formula; case; method; remark; result
bare Cu(111) slab; reaction imidazole → C3H3N2* + H* (by C-H scission), surface cell area 0.88 nm²; rev-vdW-DF2//r²SCAN+rVV10; r2SCAN+rVV10 missed its lab check on barriers; "activation energy from the adsorbed state 1.19 eV; transition-state energy relative to the separated reactants 0.36 eV"
gaseous IrF3(NH2); name: amidotrifluoroiridium; PBE0-D3(BJ)//ωB97X-D3(BJ); -; doublet-state electronic energy with respect to the quartet state 0.34 eV
gas-phase ion-pair formation e⁻ + TaF5(SMe2) → TaF5⁻ + Me2S⁺ + e⁻; -; r²SCAN-D4//ωB97X-D3(BJ); not checked against measurements; 0 K thermochemical threshold energy 8.34 eV
thermal AB-cycle ALD of NbSi2 (A = Nb(CH3)3Cl2, B = SiH3Cl) on Si-terminated NbSi2(10-12); doses: 10 Pa for 2 s then 100 Pa for 10 s, with 5 s purges; a mean-field microkinetic model on rev-vdW-DF2 (worse than guessing on published processes); "this model missed its lab check; the model has no sink for the precursor's carbon, so any that stays limits growth; some by-products' volatility is assumed; whether it grows is reversed if a metal atom can join or leave the film with one halogen; saturation is unsure, as dense layers rebuild the surface; no growth of NbSi2, with solid SiC favoured; that may be false, as this functional puts deposition too far uphill"; "net GPC (Nb, 200 °C) 0.00 atoms/nm²; net GPC (Si, 200 °C) 0.00 atoms/nm²"
amorphous In-Ga oxide (In:Ga = 1:2); "O atom (bonded to 1 In and 3 Ga; 3.70 Å from the defect) at an O vacancy holding one H (charge +1; as H on metal; the missing O was bonded to 1 In and 2 Ga; nearest metals Ga at 1.9 Å, Ga at 2.0 Å, In at 2.3 Å, In at 3.3 Å and Ga at 3.5 Å)"; r2SCAN; "not checked against measurements; a learned potential made the glass; without the cell's charged background, about 0.2 eV higher per unit of positive charge; with the core hole its sign may differ"; "initial-state chemical shift of the O 1s binding energy from its mean in the defect-free film -0.10 eV; O 1s binding energy shift without final-state effects, relative to the same atom in the absence of the defect 0.04 eV"
amorphous InGaZnO4; "Zn atom (bonded to 4 O; to 5 O without the defect; 3.72 Å from the defect) at an O vacancy (charge +2; the missing O was bonded to 2 In, 1 Ga and 1 Zn; nearest metals Ga at 2.1 Å, In at 2.4 Å, Zn at 2.6 Å, In at 2.8 Å and Zn at 3.2 Å)"; r2SCAN; "not checked against measurements; a learned potential made the glass; includes a lasting rearrangement of the glass; without the cell's charged background, about 0.2 eV higher per unit of positive charge; with the core hole its sign may differ"; "initial-state chemical shift of the Zn 1s binding energy from its mean in the defect-free film -0.03 eV; Zn 1s binding energy shift without final-state effects, relative to the same atom in the absence of the defect 0.14 eV"
amorphous Al2O3 with 7.2 OH per nm²; "reaction CH3S* + H2 → MeSH + H* at a full inhibitor layer of methanethiol (bound by MeSH + OH* → CH3S* + H2O; 4.5 per nm²), 1.11 nm² cell"; r²SCAN+rVV10; "one patch of a glass that a learned potential made; the slab has a lower form"; d(H–Al) of the new bond in the product 1.58 Å
H3O⁺-promoted Si–O hydrolysis of the PSG cluster model SiF3-OPO(OH)2 in water; 3 extra explicit H2O, [etchant] = 1 M, associative pathway; PBE0-D3(BJ)/SMD//B3LYP-D4; "this method missed its lab check; the change with temperature is unreliable; probably too high, as the hydronium must stay beside the bond"; "log10 of the per-bond transition state theory rate in s⁻¹ at 80 °C in 1 M etchant 7.3; log10 of the per-bond transition state theory rate in s⁻¹ at 160 °C in 1 M etchant 6.2"
the aqueous equilibrium [Hf(OH)4(H2O)2] + HSO4⁻ + H⁺ ⇌ [Hf(SO4)(OH)2(H2O)3] + H2O; ligand, in any protonation state: sulfate; DLPNO-CCSD(T)/CBS//B3LYP-D4 plus ωB97M-V/SMD solvation with no outer waters and a literature proton hydration energy; not checked against measurements, and ωB97M-V/SMD's mean absolute error on binding constants is 8.1 log units; log K_eq at 25 °C 11.1
Mn + Ga system (two neutral atoms in free space); lowest-energy spin-unrestricted solution found; scalar-relativistic r²SCAN; -; "⟨S²⟩(R = 0.25 Å) 0.00; ⟨S²⟩(R = 0.3 Å) 0.00; ⟨S²⟩(R = 0.35 Å) 0.00; ⟨S²⟩(R = 0.4 Å) 0.00; ⟨S²⟩(R = 0.45 Å) 0.00; ⟨S²⟩(R = 0.5 Å) 0.00"
SnO2 (rutile, P4₂/mnm, clean (110) surface); ligand transfer O* + CCl4 → O-CCl3* + Cl*, which hands Cl to a top Sn atom (originally bonded to 5 O), 1.29 nm² supercell; HSE06-D3(BJ)//r²SCAN+rVV10; "not checked against measurements; sensitive to the slab's thickness; the saddle covers only part of the step; the saddle may be that of another motion"; "activation barrier relative to the adsorbed state 0.65 eV; transition-state energy relative to the separated reactants -0.28 eV; overall barrier height, max(E_j − E_i) for state j after state i 0.65 eV"
amorphous Ru50Ti50 with one Ti atom replaced by Ir; averaged over the different sites; RPBE on r²SCAN geometries; "not checked against measurements; a learned potential made the glass; only 1 site gave a value; sites were chosen for an easy hop of the host's atom"; "attractive interaction energy with a neighbouring Ti vacancy (negative if repulsive) 0.05 eV; jump barrier into an adjacent titanium vacancy 1.35 eV"
I_Al in NiAl(100) (Al termination, depth 2.9 Å); -; r²SCAN+rVV10 on rescaled rev-vdW-DF2 geometries; "the same calculation in rev-vdW-DF2 missed its lab check on pure metals; the clean slab may be magnetic"; formation energy of substitutional I on the Al site relative to HI(g) − 1/2 H2(g) and Al(s) 5.01 eV
SiH4 adsorbed on amorphous HfO2 with 6.7 F per nm²; coverage 0.84 per nm², intact; HSE06-D3//r²SCAN+rVV10; "not checked against measurements; one small patch, and a learned potential made the glass; the surface is metastable, as it has a lower form"; energy of adsorption, negative when adsorption is favorable -0.57 eV
loss of one Cl atom from adsorbed Ta(CH3)2Cl2 to the surface, forming Ta(CH3)2Cl* and Cl*, on Si-terminated TaSi2(10-12); -; harmonic transition-state theory on optB88-vdW//rev-vdW-DF2; "the same calculation in rev-vdW-DF2 missed its lab check on barriers; the surface itself rearranges"; "log10 k_f(200 °C) in s⁻¹ 8.1; log10 k_f(300 °C) in s⁻¹ 8.9; log10 k_f(400 °C) in s⁻¹ 9.4; log10 of the reverse rate coefficient in s⁻¹ per surface site at 300 °C, for unit coverages of the reacting species 3.1"
initially clean MgO(100) with 11.4 adsorbed HCl molecules per nm²; removal of one surface atom as MgCl2(g), 1.41 nm² supercell; r²SCAN+rVV10; "not checked against measurements; a rebuilt layer, which a real surface needn't reach; an upper bound"; lowest removal energy found among the sites, with any ligands supplied by the surface 2.95 eV